compound  space group  method  E_mix (ref. CaF₂ and CdF₂, both Fm3̄m) [meV atom⁻¹]
CaCdF₄  P4/mmm  DFT (LDA)  3.859